DFT results

1. wurtzite AlN co-doped with Mg (8.33% of cation sites) and Ti (8.33% of cation sites), (0001) film at 0% biaxial strain, one quasi-random Al40Mg4Ti4N48 cell: DFT (LDA) (remark: not checked against measurements) static permittivity perpendicular to c (at fixed strain) 8.93, static permittivity along c (at fixed strain) 11.51
2. wurtzite GaN with Li on 2.08% of the cation sites and Zr on 4.17% of the cation sites, stress-free, one quasi-random Ga45Zr2LiN48 cell: DFT (LDA) (remark: not checked against measurements) static permittivity perpendicular to c (at fixed strain) 10.14, static permittivity along c (at fixed strain) 11.49
3. wurtzite AlN co-doped with Sr (12.5% of cation sites) and Ge (12.5% of cation sites), stress-free, one quasi-random Al36Sr6Ge6N48 cell: r²SCAN+rVV10 static permittivity perpendicular to c (at fixed strain) 9.41, static permittivity along c (at fixed strain) 10.47
4. wurtzite Al0.67Sc0.33N with Be on 18.8% of the cation sites and compensating vacancies on 6.25% of the N sites, stress-free, one quasi-random Al23Sc16Be9N45 cell: DFT-HSE06 static permittivity perpendicular to c (at fixed strain) 9.51, static permittivity along c (at fixed strain) 15.53
5. wurtzite AlN co-doped with Mg (8.33% of cation sites) and Zr (8.33% of cation sites), (0001) film at 0% biaxial strain, one quasi-random Al40Mg4Zr4N48 cell: DFT-PBEsol (remark: not checked against measurements) static permittivity perpendicular to c (at fixed strain) 9.15, static permittivity along c (at fixed strain) 11.98
6. wurtzite AlN, (0001) film at -2% biaxial strain: DFT-PBEsol (remark: not checked against measurements) static permittivity perpendicular to c (at fixed strain) 7.95, static permittivity along c (at fixed strain) 9.41
7. wurtzite AlN with B on 4.17% of the cation sites and Y on 4.17% of the cation sites, stress-free, one quasi-random Al44B2Y2N48 cell: r²SCAN+rVV10 static permittivity perpendicular to c (at fixed strain) 8.50, static permittivity along c (at fixed strain) 9.74
8. wurtzite Al0.75Sc0.25N co-doped with Mg (8.33% of cation sites) and Zr (8.33% of cation sites), stress-free, one quasi-random Al28Sc12Zr4Mg4N48 cell: DFT-PBEsol static permittivity perpendicular to c (at fixed strain) 10.30, static permittivity along c (at fixed strain) 15.39
9. Lu-doped wurtzite Al0.75Sc0.25N with Lu on 4.17% of cation sites, stress-free, one quasi-random Al34Sc12Lu2N48 cell: DFT (LDA) static permittivity perpendicular to c (at fixed strain) 9.61, static permittivity along c (at fixed strain) 12.96
10. wurtzite GaN co-doped with Zn (33.3% of cation sites) and Nb (16.7% of cation sites), stress-free, one quasi-random Ga24Zn16Nb8N48 cell: DFT-HSE06 (remark: not checked against measurements) static permittivity perpendicular to c (at fixed strain) 11.84, static permittivity along c (at fixed strain) 14.97
11. wurtzite AlN with Nd on 16.7% of the cation sites, stress-free, one quasi-random Al40Nd8N48 cell: DFT (LDA) static permittivity perpendicular to c (at fixed strain) 10.51, static permittivity along c (at fixed strain) 12.45
12. B-doped wurtzite GaN with B on 16.7% of cation sites, (0001) film at -3% biaxial strain, one quasi-random Ga40B8N48 cell: DFT (LDA) (remark: not checked against measurements) static permittivity perpendicular to c (at fixed strain) 9.14, static permittivity along c (at fixed strain) 11.46
13. In-doped wurtzite AlN with In on 16.7% of cation sites, filling adjacent (0001) planes one after another, stress-free, Al40In8N48 cell: DFT-r2SCAN static permittivity perpendicular to c (at fixed strain) 8.53, static permittivity along c (at fixed strain) 9.61
14. Lu-doped wurtzite AlN with Lu on 33.3% of cation sites, (0001) film at 0% biaxial strain, one quasi-random Al32Lu16N48 cell: r²SCAN+rVV10 (remark: not checked against measurements) static permittivity perpendicular to c (at fixed strain) 9.28, static permittivity along c (at fixed strain) 12.13
15. Y-doped wurtzite Al0.67Sc0.33N with Y on 12.5% of cation sites, stress-free, one quasi-random Al26Sc16Y6N48 cell: DFT (LDA) static permittivity perpendicular to c (at fixed strain) 10.79, static permittivity along c (at fixed strain) 16.23
16. wurtzite AlN with Ca on 33.3% of the cation sites and V on 16.7% of the cation sites, stress-free, one quasi-random Al24Ca16V8N48 cell: DFT-PBEsol static permittivity perpendicular to c (at fixed strain) 14.44, static permittivity along c (at fixed strain) 14.89
17. wurtzite Al0.75Sc0.25N with Si on 6.25% of the cation sites and compensating vacancies on 2.08% of the cation sites, (0001) film at +3% biaxial strain, one quasi-random Al32Sc12Si3N48 cell: DFT (LDA) (remark: not checked against measurements) static permittivity perpendicular to c (at fixed strain) 10.08, static permittivity along c (at fixed strain) 17.17
18. oxygen-doped wurtzite Ga0.75Sc0.25N (12.5% of the anion sites) with 4.17% compensating cation vacancies, stress-free, one quasi-random Ga34Sc12N42O6 cell: DFT (LDA) (remark: not checked against measurements) static permittivity perpendicular to c (at fixed strain) 10.20, static permittivity along c (at fixed strain) 12.57
19. Lu-doped wurtzite AlN with Lu on 50% of cation sites, stress-free, one quasi-random Al24Lu24N48 cell: DFT-PBEsol static permittivity perpendicular to c (at fixed strain) 10.53, static permittivity along c (at fixed strain) 14.80
20. wurtzite Al0.67Sc0.33N with Ga on 25% of the cation sites, stress-free, one quasi-random Al20Sc16Ga12N48 cell: r²SCAN+rVV10 static permittivity perpendicular to c (at fixed strain) 9.88, static permittivity along c (at fixed strain) 12.98
21. wurtzite-type Zn0.67Mg0.33O containing Al at 8.33% of cation sites and charge-balancing cation vacancies at 4.17% of cation sites, stress-free, one quasi-random Zn26Mg16Al4O48 cell: r²SCAN+rVV10 (remark: not checked against measurements) static permittivity perpendicular to c (at fixed strain) 7.21, static permittivity along c (at fixed strain) 8.81
22. wurtzite AlN with Zn on 25% of the cation sites and Ge on 25% of the cation sites, stress-free, one quasi-random Al24Zn12Ge12N48 cell: r²SCAN+rVV10 static permittivity perpendicular to c (at fixed strain) 9.23, static permittivity along c (at fixed strain) 10.20
23. La-doped wurtzite GaN with La on 8.33% of cation sites, (0001) film at 0% biaxial strain, one quasi-random Ga44La4N48 cell: r²SCAN+rVV10 (remark: not checked against measurements) static permittivity perpendicular to c (at fixed strain) 11.13, static permittivity along c (at fixed strain) 12.43
24. wurtzite GaN co-doped with Ca (4.17% of cation sites) and Si (4.17% of cation sites), stress-free, one quasi-random Ga44Ca2Si2N48 cell: DFT-r2SCAN (remark: not checked against measurements) static permittivity perpendicular to c (at fixed strain) 9.79, static permittivity along c (at fixed strain) 10.78
25. wurtzite AlN with B on 8.33% of the cation sites and Gd on 8.33% of the cation sites, stress-free, one quasi-random Al40B4Gd4N48 cell: DFT (LDA) static permittivity perpendicular to c (at fixed strain) 9.72, static permittivity along c (at fixed strain) 11.34
26. wurtzite AlN co-doped with Zn (16.7% of cation sites) and Si (16.7% of cation sites), (0001) film at -1% biaxial strain, one quasi-random Al32Zn8Si8N48 cell: DFT-PBEsol (remark: not checked against measurements) static permittivity perpendicular to c (at fixed strain) 8.88, static permittivity along c (at fixed strain) 10.18
27. wurtzite AlN with Mg on 18.8% of the cation sites and compensating vacancies on 6.25% of the N sites, stress-free, one quasi-random Al39Mg9N45 cell: DFT-PBEsol static permittivity perpendicular to c (at fixed strain) 8.67, static permittivity along c (at fixed strain) 10.91
28. Zn,O-codoped wurtzite Al0.75Sc0.25N with 8.33% of the cation sites occupied by Zn and 8.33% of the anion sites by O, stress-free, one quasi-random Al32Sc12Zn4N44O4 cell: DFT-r2SCAN static permittivity perpendicular to c (at fixed strain) 9.27, static permittivity along c (at fixed strain) 12.63
29. wurtzite AlN co-doped with Sr (25% of cation sites) and Ti (25% of cation sites), stress-free, one quasi-random Al24Sr12Ti12N48 cell: DFT-HSE06 static permittivity perpendicular to c (at fixed strain) 11.83, static permittivity along c (at fixed strain) 14.56
30. wurtzite GaN co-doped with Ca (4.17% of cation sites) and Ti (4.17% of cation sites), stress-free, one quasi-random Ga44Ca2Ti2N48 cell: r²SCAN+rVV10 (remark: not checked against measurements) static permittivity perpendicular to c (at fixed strain) 10.04, static permittivity along c (at fixed strain) 11.25
31. w-Al0.75Sc0.25N with Ca at 6.25% of the metal sites and charge-balancing vacancies at 2.08% of the N sites, stress-free, one quasi-random Al33Sc12Ca3N47 cell: DFT-r2SCAN static permittivity perpendicular to c (at fixed strain) 9.71, static permittivity along c (at fixed strain) 14.75
32. wurtzite AlN with Ge on 6.25% of the cation sites and compensating vacancies on 2.08% of the cation sites, stress-free, one quasi-random Al44Ge3N48 cell: DFT-PBEsol static permittivity perpendicular to c (at fixed strain) 8.46, static permittivity along c (at fixed strain) 10.77